Computed values

DFT-r2SCAN gives the 119Sn Mössbauer parameters of SnRhTi in Cm, No. 8 a ⟨δ⟩ relative to CaSnO3 or SnO2 of 1.61 mm/s.

DFT-r2SCAN gives the 119Sn Mössbauer spectrum of Ba3Ag2Sn7 in Cmmm a ⟨δ⟩ relative to CaSnO3 or SnO2 of 2.37 mm/s.

DFT-r2SCAN predicts that the 119Sn Mössbauer parameters of Sn4Sr in Cmcm, No. 63 has a ⟨δ⟩ relative to CaSnO3 or SnO2 of 2.52 mm/s.

r2SCAN+rVV10 predicts that the 119Sn Mössbauer parameters of Sn2AgYSe4 in P2/m, No. 10 has a ⟨δ⟩ relative to CaSnO3 or SnO2 of 3.91 mm/s.